{"compound": "Cd3Er", "space_group": "Cmcm", "method": "r2SCAN meta-GGA", "bulk modulus [GPa]": 65}
{"compound": "In31FeO32", "space_group": "I4mm", "method": "HSEsol", "volume [Å³/atom]": 17.6}
{"compound": "Cd2MgSeS2", "space_group": "Cc", "method": "HSE06 hybrid DFT", "computed least direct gap [eV]": 2.71}
{"compound": "Ba2CrO4", "space_group": "P21/c", "method": "HSE06 hybrid DFT", "remark": "the magnetic order is undecided", "largest atomic moment [μB]": 1.49, "magnetisation [T]": 0.10, "lead of parallel spins over the best other order [meV per magnetic atom]": -20}
{"compound": "GaNa5Ge2 (001) surface", "space_group": "P21/m", "method": "RPBE", "remark": "relaxed again to a volume 9% larger than its try's", "adsorption energy of C by RPBE [eV]": 4.04}
{"compound": "ordered Sn0.125Ge0.875O2", "space_group": "Pmmm", "system": "neutral vacancy on the O sublattice (VO)", "method": "HSE06 hybrid DFT", "change of the net moment by a vacancy [μB]": 0.00}
{"compound": "Re4InC14O14I3 (001) surface", "space_group": "C2/c", "method": "r2SCAN+rVV10", "ionization energy [eV]": 6.13}
{"compound": "Ca2Bi2O5", "space_group": "P-1", "method": "HSE06 hybrid DFT", "computed least direct gap [eV]": 3.94, "density [g/cm³]": 6.32, "energy above competing phases [meV/atom]": 7, "expt.": "density 6.468 g/cm³ (from XRD lattice parameters)"}
{"compound": "HfPtZn", "space_group": "Cmcm", "system": "(021) surface", "method": "r2SCAN meta-GGA", "work function [eV]": 3.56}
{"compound": "Fe6RhAl", "space_group": "P4/mmm", "method": "r2SCAN meta-GGA", "net magnetic moment [μB/atom]": 2.15}
{"compound": "calcium-ferrite-type Ga2CaO4", "space_group": "Pnma", "system": "K substitutional on Ca (KCa)", "method": "r2SCAN, against HSE06's band edges", "defect's acceptor level, above the valence-band top [eV]": 1.16, "defect's deepest level, from the nearer band edge [eV]": 1.16}
{"compound": "M'-TaYO4", "system": "Zr substitutional on Ta (ZrTa)", "method": "r2SCAN, against HSE06's band edges", "defect's donor level, below the conduction-band bottom [eV]": 4.73, "defect's acceptor level, above the valence-band top [eV]": 1.12, "defect's deepest level, from the nearer band edge [eV]": 1.12}
{"compound": "Sc5Sb4Se (001) surface", "space_group": "I4/m", "system": "slab: large", "method": "the study of adsorption in BEEF-vdW (on RPBE's structures)", "spread of the adsorption energy of O over BEEF-vdW's ensemble [eV]": 0.35}
{"compound": "Ca7InNb8F48", "space_group": "P-1", "method": "r2SCAN meta-GGA", "density [g/cm³]": 2.92, "energy above competing phases [meV/atom]": 36, "cohesive energy [eV/atom]": 5.27, "states at Fermi level [per eV per atom]": 0.34}
{"compound": "orthorhombic perovskite InBiO3", "space_group": "Pna21", "method": "G0W0@r2SCAN", "computed band gap by G0W0 [eV]": 4.39}
{"compound": "Mn3Ru2Si3", "space_group": "P63/mcm", "system": "(11-22) surface", "method": "r2SCAN meta-GGA", "work function [eV]": 4.73}
{"compound": "BiSiTe3", "space_group": "R-3", "method": "r2SCAN+rVV10", "formation energy [eV/atom]": -0.22}
{"compound": "CoLa6O12", "space_group": "R-3", "system": "element: Co", "method": "PBEsol+U+V (U and V by linear response)", "largest moment of an atom by PBEsol+U+V [μB]": 2.39}
{"compound": "ZnCuAgSiTe4 (101) surface", "space_group": "I-4", "method": "r2SCAN+rVV10", "surface energy [J/m2]": 0.47}
{"compound": "ZnLuRbSe3", "space_group": "Cmcm", "method": "r2SCAN meta-GGA", "net magnetic moment [μB/atom]": 0.00}
{"compound": "Nb24TmLa7O72", "space_group": "Cm", "method": "r2SCAN meta-GGA", "volume [Å³/atom]": 14.0}
{"compound": "Ag3RbTe2", "space_group": "C2/m", "method": "the study of doping limits (r2SCAN+rVV10, against HSE06's band edges)", "n-type doping limit below the conduction-band bottom [eV]": 0.22, "p-type doping limit above the valence-band top [eV]": -0.39}
{"compound": "Sc15Sr16TlO40", "space_group": "Cm", "method": "r2SCAN meta-GGA", "formation energy [eV/atom]": -3.33}
{"compound": "HgIr2Tb2 (101) surface", "space_group": "C2/c", "method": "r2SCAN meta-GGA", "surface energy [J/m2]": 1.19}
{"compound": "CuErBaS3", "space_group": "Cmcm", "method": "HSE06 hybrid DFT", "formation energy [eV/atom]": -1.94}
{"compound": "AgSbS", "space_group": "Pnma", "method": "HSE06 hybrid DFT", "computed band gap [eV]": 0.76}
{"compound": "NiLa2P", "space_group": "Cmcm", "method": "r2SCAN+rVV10", "bulk modulus [GPa]": 58}
{"compound": "TiSc4N5", "space_group": "I4/m", "method": "r2SCAN meta-GGA", "net magnetic moment [μB/atom]": 0.00}
{"compound": "VTi4LiO8", "space_group": "C2/m", "method": "r2SCAN+U", "formation energy [eV/atom]": -2.93}
{"compound": "VMn2O5", "space_group": "C2/c", "method": "HSE06 hybrid DFT", "computed band gap [eV]": 1.92}
{"compound": "B2 NiMn", "method": "r2SCAN, from the Fermi surface", "mean plasma frequency [eV]": 6.34}
{"compound": "Tl5Ag4Te4", "space_group": "I4/m", "method": "r2SCAN meta-GGA", "density [g/cm³]": 8.54, "energy above competing phases [meV/atom]": 37, "cohesive energy [eV/atom]": 2.61, "states at Fermi level [per eV per atom]": 0.12}